formula & space group & system & functional & calculated energy band gap [eV] & observed \\
\hline
SnWO$_5$ & Pm, #6 & (001) in-plane biaxial strain of -0.75% & GGA-PBE & 0.45 & - \\
ordered Hf$_{0.5}$Ti$_{0.5}$O$_2$ & Pmmn, #59 & - & GGA-PBE & 2.30 & Hf0.5Ti0.5O2 (orthorhombic, Pbcn): optical gap 3.42 eV (film, as deposited, indirect allowed transition, XPS Hf:Ti 0.48:0.52, optical absorption) \\
ordered Hf$_{0.5}$Ti$_{0.5}$N & P$\bar{3}$m1, #164 & same cell size and shape as HfMoN$_2$ & WC & 0.00 & - \\
CaF2-type NiSi$_2$ & - & (110) in-plane biaxial strain of +1% & optB88-vdW & 0.00 & - \\